Computed values

Task: estimate the HSE06 result for Rh substituting for In (site 1 of 2) in bixbyite In2O3 in Ia-3 (1 in 16) (remark: doubtful: it includes the strain energy of another functional's geometry).
Answer: substitution energy 1.77 eV